{"formula": "L10 NiFe", "sg": "P4/mmm, no. 123", "xc": "DFT (LDA)", "remark": "not the ground state", "DOS within ~0.4 eV of EF [states/eV per atom]": 1.407, "maximum local spin moment [μ_B]": 2.100, "experimental value": "Fe0.5Ni0.5 (alloy, Fm-3m): ordered moment 2.54 μB (single crystal, for Fe, 300 K, disordered, neutron scattering)"}
{"formula": "orthorhombic MoIr", "sg": "Pmma, no. 51", "xc": "vdW-DF3-opt2", "DOS within ~0.4 eV of EF [states/eV per atom]": 0.681}
{"formula": "Zr3PtPdNiCd3", "sg": "P-62m", "xc": "TM", "DOS within ~0.4 eV of EF [states/eV per atom]": 0.775}
{"formula": "tetragonal IrPdNi4Ge4Si2", "sg": "I4mm, no. 107", "case": "+2.4% (100) biaxial strain", "xc": "r²SCAN+rVV10+SOC", "DOS within ~0.4 eV of EF [states/eV per atom]": 0.466}
{"formula": "monoclinic Ir2CoZn", "sg": "C2/m, no. 12", "case": "120-degree spiral spin configuration", "xc": "BLYP", "DOS within ~0.4 eV of EF [states/eV per atom]": 1.337, "maximum local spin moment [μ_B]": 1.384}
{"formula": "tetragonal Ti12Cu3Ni", "sg": "I4/mmm, no. 139", "case": "+1% uniaxial strain parallel to [110]", "xc": "DFT (PBEsol)", "DOS within ~0.4 eV of EF [states/eV per atom]": 1.047, "E_strain [meV atom⁻¹]": 0.532, "tension-positive uniaxial stress [GPa]": 1.033}
{"formula": "orthorhombic CoCu3", "sg": "Cmcm, no. 63", "case": "parallel magnetic moments", "xc": "HISS", "DOS within ~0.4 eV of EF [states/eV per atom]": 0.259, "spin polarization near the Fermi level [%]": -8.27, "maximum local spin moment [μ_B]": 1.981}
{"formula": "La2YMn4Sn4", "sg": "Immm", "case": "at 6 GPa", "xc": "DFT (PBEsol)", "remark": "not the ground state", "DOS within ~0.4 eV of EF [states/eV per atom]": 0.982, "spin polarization near the Fermi level [%]": -24.31, "maximum local spin moment [μ_B]": 2.826}
{"formula": "orthorhombic InGaBi2", "sg": "Amm2, no. 38", "xc": "DFT (PBEsol)", "DOS within ~0.4 eV of EF [states/eV per atom]": 0.141, "total-energy difference E − E(ordered I-42d) [meV atom⁻¹]": 7.521}
{"formula": "monoclinic BaMgAu2Zn", "sg": "C2, no. 5", "xc": "DFT (r2SCAN)", "DOS within ~0.4 eV of EF [states/eV per atom]": 0.445, "total-energy difference E − E(ordered I-4m2) [meV atom⁻¹]": 4.715}
{"formula": "trigonal Pb3Si4C5", "sg": "P3m1, no. 156", "xc": "DFT (PBEsol)", "DOS within ~0.4 eV of EF [states/eV per atom]": 0.280}
{"formula": "orthorhombic NbMo3S8", "sg": "Imm2, no. 44", "xc": "r²SCAN-L", "DOS within ~0.4 eV of EF [states/eV per atom]": 0.291}